{"formula": "Pt₁₄Te₂₅ (platinum telluride)", "sg": "Cm, monoclinic", "case": "(001) facet, slab: large", "xc": "r2SCAN+D4", "OH adsorption energy E_ads from the exchange-correlation functional used in this trial [eV]": 0.01}
{"formula": "Cd5Ga6O14", "sg": "Cmc21", "case": "(110) surface, slab: large", "xc": "r2SCAN meta-GGA", "OH adsorption energy E_ads from the exchange-correlation functional used in this trial [eV]": 1.15}